{"formula": "NaY18Cu5Si6S42(11-20) surface", "sg": "No. 146", "xc": "r²SCAN", "surface energy [J/m²]": 0.69}
{"formula": "Th3Si2", "sg": "P4/mbm", "case": "(100) surface", "xc": "r²SCAN", "work function [eV]": 2.92}
{"formula": "bismuth copper oxysulfide(101) surface", "sg": "No. 129", "xc": "r2SCAN+rVV10", "surface energy [J/m²]": 0.76}
{"formula": "FeZr11Sn4O32", "sg": "No. 1", "xc": "r²SCAN", "remark": "the magnetic order is undecided", "net magnetic moment [μB per atom]": 0.08}